Computed values

Formula; Functional; Result
fcc-Al Σ9 ATGB with boundary planes (111) and (-1-15) and rotation axis [1-10]; r²SCAN; shortest Al–Al interatomic distance 2.69 Å
Σ3 asymmetric tilt grain boundary with (441) and (225) boundary planes about the [1-10] axis in CsCl-type IrAl; r²SCAN; "shortest Al–Al interatomic distance 2.38 Å; smallest distance between an aluminum atom and any iridium atom 2.39 Å; shortest Ir–Ir interatomic distance 2.83 Å"
the Σ37 (610)[001] symmetric tilt grain boundary in CsCl-type RuAl; r²SCAN; "shortest Al–Al interatomic distance 2.60 Å; smallest distance between an aluminum atom and any ruthenium atom 2.46 Å; shortest Ru–Ru interatomic distance 2.35 Å"